Calculations on Li4O6TiZr (C2, no. 5) with r²SCAN yield a formation energy from the elements of -2.90 eV atom⁻¹.
Calculations on Zr2Re3Co (R-3m) with r²SCAN yield a formation energy from the elements of -0.36 eV atom⁻¹.
Calculations on Cd2KSb3Zn2 (P63/mmc, no. 194) with r2SCAN+rVV10 yield a formation energy from the elements of -0.20 eV atom⁻¹.
With r²SCAN, we obtain for CdKTl (Imma, no. 74) a formation energy from the elements of -0.11 eV atom⁻¹.
With r2SCAN+rVV10, we obtain for zinc tantalate (P312, no. 149) a formation energy from the elements of -2.79 eV atom⁻¹.
Calculations on Al2PbTe4 (Cccm, no. 66) with r2SCAN+rVV10 yield a formation energy from the elements of -0.51 eV atom⁻¹.
With r²SCAN, we obtain for FeOS4Sr4 (R-3m, no. 166) a formation energy from the elements of -2.18 eV atom⁻¹.
With GGA-PBE, we obtain for NaBaVS4 (Ama2) a formation energy from the elements of -1.32 eV atom⁻¹.